formula  symmetry  case  theory  electron affinity [eV]
CdHg2SeO6  P-1, no. 2  (001) surface, slab thickness = 13.9 Å  HSE  5.54